Calculated properties

Crystal & Space group & Theory & Result \\
\hline
Zn2Mn3Si5N10 & Cm, no. 8 & DFT-r2SCAN & total magnetic moment per atom 0.00 μB per atom \\
ThI2Cl2 & Imma, no. 74 & r²SCAN+rVV10 & volumetric mass density 5.56 g/cm³; E_hull (compound itself excluded from the hull) 16 meV atom⁻¹; energy of cohesion 4.35 eV per atom \\